Compound & System & Method & Remark & lg(k$_{fwd}$/s⁻¹) at 200 °C & lg(k$_{fwd}$/s⁻¹) at 300 °C & lg(k$_{fwd}$/s⁻¹) at 400 °C & log10 of the reactive sticking probability at 300 °C, assuming no blocking by the layer \\
\hline
reaction SiH$_{3}$N(CH$_{3}$)$_{2}$* → SiH$_{2}$N(CH$_{3}$)$_{2}$* + H* on Ru/Si-terminated CsCl-type RuSi(110) with 3.1 PF$_{3}$ per nm² preadsorbed & simulation cell of 0.97 nm² in the surface plane & harmonic transition-state theory on rev-vdW-DF2 & this method missed its lab check on clean surfaces' barriers; may be too fast, as any rise to the separated fragments isn't counted & 11.4 & 11.8 & 12.1 & 0.0 \\